First-principles data

reaction Ir(hfac)(CO)2* → Ir(CF3C(O)CC(CF3)O)(CO)2* + H* on Ir(211) precovered with 1.1 hfac per nm², 1.82 nm² cell, hfac: hexafluoroacetylacetonate | optB88-vdW//rev-vdW-DF2 (remark: the same calculation in rev-vdW-DF2 missed its lab check on clean surfaces' barriers) | energy barrier for the surface reaction from the adsorbed initial state 1.56 eV | E_a,app (from the gas-phase reactant) -2.43 eV | transition-state energy relative to that on the clean surface, both referenced to the gas phase 0.06 eV
surface reaction HF(ads) → F(ads) + H(ads) on Rh(100) | r2SCAN+rVV10//rev-vdW-DF2 (remark: the same calculation in rev-vdW-DF2 missed its lab check) | energy barrier for the surface reaction from the adsorbed initial state 0.31 eV | E_a,app (from the gas-phase reactant) 0.01 eV